Simulation summary

Calculations on Nd-doped polar orthorhombic HfO₂ (Pca2₁) with Nd on 6.25% of cation sites and charge-compensating vacancies on 1.56% of O sites ((111) film at -2% biaxial strain, one quasi-random Hf30Nd2O63 cell, single domain, axis 1 the long one and 3 along the polarization as counted from fluorite) with LDA (remark: not checked against measurements) yield an elastic constant C44 of 88 GPa, an elastic constant C55 of 86 GPa and an elastic constant C66 of 124 GPa.